GGA-PBEsol predicts that magnesium germanium nitride (No. 166) (remark: without LO-TO splitting) has a maximum zone-center phonon frequency (no LO-TO splitting) of 670 cm^-1. SevenNet-0+D3(BJ) (machine-learned potential) gives magnesium silicon nitride (No. 156) (pressurized to 12 GPa) a lowest ω_opt(Γ) (< 0 if imaginary) of 174.2 cm^-1. PET-OMAD-S (machine-learned potential) predicts that MgZnSi₂O₆ (No. 8) ((100) in-plane biaxial strain of +1.5%, no out-of-plane cell relaxation) has an E_strain of 6.002 meV atom⁻¹ and a half-trace of the in-plane stress tensor (compression negative) of 6.093 GPa. r2SCAN+D3(BJ) gives MgSc2GeO6 (P21/c) (at 15 GPa) a harmonic mean of the directional hole effective masses of 1.226 m_e. r2SCAN+rVV10 predicts that CuAlAsCl (R3m) (remark: doubtful) has a DOS within ~0.2 eV of EF of 0.152 states/eV per atom and a mean Fermi velocity ⟨vF⟩ of 9.449 10⁵ m/s. PBE+D4 gives InGaO3 (Cm) an electron band mass of 0.27 m_e. GGA-PBE predicts that Cu₃FeSi₄ (No. 146) (pressurized to 7.5 GPa) has a relative volume change of -4.637 %. EAM (force field) predicts that CuAl₃ (No. 123) has a Debye temperature from elastic constants of 401.7 K.